Calculated properties

r²SCAN+rVV10 predicts that monoclinic La5GeS5 (space group C2/m, monoclinic) has a n(La 5d) per atom summed over filled states of 1.9, a n(La 4f) per atom summed over filled states of 0.2, a centre of gravity of the occupied La 4f states with respect to the Fermi energy of -2.65 eV, a n(Ge 4s) per atom summed over filled states of 1.3, a centre of gravity of the occupied Ge 4s states with respect to the Fermi energy of -7.75 eV and a n(Ge 4p) per atom summed over filled states of 3.0.